Simulation summary

With r2SCAN, we obtain for (110) cleavage through a layer of substitutional Sn on Cu sites in copper (Cu) (Fm-3m) (tin sheet concentration 2.77/nm², equivalent to 1 in every 4 primitive planar cells, neutral supercell, split at an interlayer distance of 1.26 Å) a normal traction Tn at rigid opening δ = 0.25 Å of 13.9 GPa, a normal traction Tn at rigid opening δ = 0.45 Å of 17.8 GPa, a normal traction Tn at rigid opening δ = 0.65 Å of 18.7 GPa, a normal traction Tn at rigid opening δ = 0.9 Å of 17.2 GPa, a normal traction Tn at rigid opening δ = 1.4 Å of 12.3 GPa and a normal traction Tn at rigid opening δ = 2.2 Å of 5.38 GPa. With r2SCAN, we obtain for cleavage fracture along a (10-10) sheet of H_i defects in silicon nitride (Si3N4) (P6_3/m) (β-Si3N4 type, H coverage of the cleavage plane 9.06 atoms/nm² (2 per primitive 1×1 cell), neutral supercell, cleavage between atomic layers 1.24 Å apart, Si termination on both faces) a normal traction Tn at rigid opening δ = 0.25 Å of 23.3 GPa, a normal traction Tn at rigid opening δ = 0.45 Å of 27.7 GPa, a normal traction Tn at rigid opening δ = 0.5 Å of 27.9 GPa, a normal traction Tn at rigid opening δ = 0.65 Å of 27.2 GPa, a normal traction Tn at rigid opening δ = 0.9 Å of 23.8 GPa and a normal traction Tn at rigid opening δ = 1.4 Å of 6.25 GPa. Calculations on (100) cleavage through a layer of substitutional Ge on Si sites in silicon (Si) (Fd-3m) (germanium sheet concentration 1.69/nm², equivalent to 1 in every 4 primitive planar cells, neutral supercell, split at an interlayer distance of 1.36 Å) with r2SCAN yield a normal traction Tn at rigid opening δ = 2.2 Å of 6.32 GPa. With r2SCAN, we obtain for decohesion between adjacent (211) planes in zirconium carbide (ZrC) (Fm-3m) (a cut that shares one atomic plane's atoms between the two sides, with C outermost on one side and Zr on the other) (remark: r2SCAN probably overstates the clean faces' magnetism; this cut was chosen for its relaxed work, and a flat one may break fewer bonds) a normal traction Tn at rigid opening δ = 1.05 Å of 48.4 GPa, a normal traction Tn at rigid opening δ = 1.4 Å of 37.0 GPa, a normal traction Tn at rigid opening δ = 1.9 Å of 22.4 GPa, a normal traction Tn at rigid opening δ = 2.6 Å of 7.70 GPa and a normal traction Tn at rigid opening δ = 3.6 Å of 1.93 GPa. With r2SCAN, we obtain for cleavage through a sheet of interstitial F in the (111) plane of Al (Fm-3m) (3.63 F per nm² or 1 per 4 primitive cells of the plane, neutral cell, cut between atomic planes 2.30 Å apart) a normal traction Tn at rigid opening δ = 2.2 Å of 1.76 GPa. With r2SCAN, we obtain for cleavage on the (100) plane of LiF (Fm-3m) (cut between atomic planes 1.99 Å apart, with Li and F outermost on both sides) a normal traction Tn at rigid opening δ = 0.15 Å of 6.71 GPa, a normal traction Tn at rigid opening δ = 0.3 Å of 8.91 GPa, a normal traction Tn at rigid opening δ = 0.45 Å of 8.32 GPa, a normal traction Tn at rigid opening δ = 0.6 Å of 6.72 GPa, a normal traction Tn at rigid opening δ = 0.8 Å of 5.70 GPa and a normal traction Tn at rigid opening δ = 1.05 Å of 4.34 GPa. With PBEsol, we obtain for decohesion between adjacent (10-10) planes in cobalt (Co) (P6_3/mmc) (split where the atomic layer spacing is 1.42 Å) a normal traction Tn at rigid opening δ = 0.15 Å of 21.9 GPa, a normal traction Tn at rigid opening δ = 0.3 Å of 33.1 GPa, a normal traction Tn at rigid opening δ = 0.45 Å of 37.3 GPa, a normal traction Tn at rigid opening δ = 0.52 Å of 37.5 GPa, a normal traction Tn at rigid opening δ = 0.6 Å of 37.2 GPa and a normal traction Tn at rigid opening δ = 0.8 Å of 33.5 GPa. With r2SCAN, we obtain for (0001) cleavage through a layer of substitutional Ti on Ru sites in ruthenium (Ru) (P6_3/mmc) (titanium sheet concentration 3.95/nm², equivalent to 1 in every 4 primitive planar cells, neutral supercell, split at an interlayer distance of 2.13 Å) a normal traction Tn at rigid opening δ = 2.2 Å of 8.01 GPa. Calculations on decohesion between adjacent (110) planes in gallium antimonide (GaSb) (F-43m) (cleaved between atomic layers 2.17 Å apart, each surface terminated by both Ga and Sb) with r2SCAN yield a normal traction Tn at rigid opening δ = 1.05 Å of 11.0 GPa, a normal traction Tn at rigid opening δ = 1.4 Å of 8.18 GPa, a normal traction Tn at rigid opening δ = 1.9 Å of 4.24 GPa, a normal traction Tn at rigid opening δ = 2.6 Å of 1.43 GPa and a normal traction Tn at rigid opening δ = 3.6 Å of 0.18 GPa. Calculations on cleavage on the (101) plane of MgF2 (P42/mnm) (rutile-type structure, cut between atomic planes 1.00 Å apart, with F outermost on both sides) with r2SCAN yield a normal traction Tn at rigid opening δ = 0.15 Å of 12.5 GPa, a normal traction Tn at rigid opening δ = 0.3 Å of 17.2 GPa, a normal traction Tn at rigid opening δ = 0.41 Å of 17.9 GPa, a normal traction Tn at rigid opening δ = 0.45 Å of 17.8 GPa, a normal traction Tn at rigid opening δ = 0.6 Å of 16.5 GPa and a normal traction Tn at rigid opening δ = 0.8 Å of 13.7 GPa. With r2SCAN, we obtain for cleavage on the (211) plane of BaF2 (Fm-3m) (fluorite-type structure, cut between atomic planes 1.26 Å apart, with Ba and F outermost on both sides) a normal traction Tn at rigid opening δ = 0.15 Å of 4.64 GPa, a normal traction Tn at rigid opening δ = 0.3 Å of 7.30 GPa, a normal traction Tn at rigid opening δ = 0.45 Å of 8.68 GPa, a normal traction Tn at rigid opening δ = 0.6 Å of 9.20 GPa, a normal traction Tn at rigid opening δ = 0.67 Å of 9.26 GPa and a normal traction Tn at rigid opening δ = 0.8 Å of 9.13 GPa. Calculations on decohesion between adjacent (111) planes in gold (Au) (Fm-3m) (split where the atomic layer spacing is 2.38 Å) with r2SCAN yield a normal traction Tn at rigid opening δ = 1.4 Å of 5.78 GPa, a normal traction Tn at rigid opening δ = 1.9 Å of 3.20 GPa, a normal traction Tn at rigid opening δ = 2.6 Å of 1.33 GPa and a normal traction Tn at rigid opening δ = 3.6 Å of 0.26 GPa. Calculations on decohesion between adjacent (0001) planes in silicon carbide (SiC) (P6_3mc) (polytype: 4H, atomic plane spacing at cut: 1.89 Å, terminations: Si on one face, C on the other) with r2SCAN yield a normal traction Tn at rigid opening δ = 0.15 Å of 35.1 GPa, a normal traction Tn at rigid opening δ = 0.3 Å of 51.1 GPa, a normal traction Tn at rigid opening δ = 0.45 Å of 56.8 GPa, a normal traction Tn at rigid opening δ = 0.52 Å of 57.3 GPa, a normal traction Tn at rigid opening δ = 0.6 Å of 56.9 GPa and a normal traction Tn at rigid opening δ = 0.8 Å of 52.8 GPa. With r2SCAN, we obtain for (10-10) cleavage through a layer of substitutional P on N sites in aluminum nitride (AlN) (P6_3mc) (wurtzite, 1.62 P atoms/nm² (1 per 4 primitive surface cells), charge-neutral supercell, cleaved across an interlayer spacing of 1.79 Å, both faces terminated by Al and N) a normal traction Tn at rigid opening δ = 0.25 Å of 36.0 GPa, a normal traction Tn at rigid opening δ = 0.45 Å of 42.0 GPa, a normal traction Tn at rigid opening δ = 0.65 Å of 39.8 GPa, a normal traction Tn at rigid opening δ = 0.9 Å of 32.6 GPa, a normal traction Tn at rigid opening δ = 1.4 Å of 17.7 GPa and a normal traction Tn at rigid opening δ = 2.2 Å of 5.46 GPa. With r2SCAN, we obtain for decohesion between adjacent (001) planes in titanium trialuminide (TiAl3) (I4/mmm) (D022 structure, cut between atomic planes 2.14 Å apart, with Al outermost on one side and Ti and Al on the other) (remark: r2SCAN probably overstates the clean faces' magnetism) a normal traction Tn at rigid opening δ = 1.05 Å of 21.3 GPa, a normal traction Tn at rigid opening δ = 1.4 Å of 16.4 GPa, a normal traction Tn at rigid opening δ = 1.9 Å of 9.10 GPa, a normal traction Tn at rigid opening δ = 2.6 Å of 3.09 GPa and a normal traction Tn at rigid opening δ = 3.6 Å of 0.68 GPa.